Computed values

1. Zn3S2Te (P3m1, no. 156): PET-MAD-S 1.6 (machine-learned potential) enthalpy of formation -0.8 eV per atom
2. BiSb3STe5 (Pm, no. 6): rVV10 enthalpy of formation -0.2 eV per atom